Computed values

[DFT-PBEsol] Al2NiPt (P4/mmm, #123) (remark: without LO-TO splitting): highest-frequency Γ mode without LO–TO splitting = 343 cm^-1
[r2SCAN+rVV10] HfS2SnTe2 (P3m1, #156) (remark: without LO-TO splitting): highest-frequency Γ mode without LO–TO splitting = 298 cm^-1
[DFT-r2SCAN] YNbO4 (yttrium niobate) (P2/c, #13): direction-averaged hole mass mh (harmonic mean) = 1.778 mₑ, Hill shear modulus = 70.73 GPa, E_VRH = 185.3 GPa, highest zone-center phonon frequency of the computed cell = 805.8 cm^-1, polycrystalline Poisson's ratio ν (Hill average) = 0.310, longitudinal acoustic velocity (polycrystalline average) = 6.789 km s⁻¹
[WC] AuPd2Sr (R-3m, #166) (remark: doubtful: it includes the strain energy of another functional's geometry): E_f = -0.5 eV per atom
[DFT-r2SCAN] CsICl2 (caesium dichloroiodide) (R-3m, #166): a-axis length = 6.350 angstrom, lattice constant c = 12.46 angstrom, crystallographic density Dx = 3.785 g/cc, average nearest-neighbor distance ⟨dNN⟩ = 2.838 angstrom, Cs–neighbour distance averaged over the 8 closest atoms = 3.691 angstrom; vs measured: a = 6.33, c = 12.21 Å (F5_1), density 3.86 g/cm³
[PBEsol+DMFT] AsHf2PRh2 (P-4m2, #115): largest long-lived d-shell local moment in the paramagnetic state = 0.032 Bohr magnetons, largest equal-time local magnetic moment of any d shell = 1.186 Bohr magnetons
[DFT-r2SCAN] GaN2Zn (P-4m2, #115): calculated bandgap = 0.0 eV
[HSEsol] HfS2 (R-3m): calculated minimum direct band gap = 2.844 eV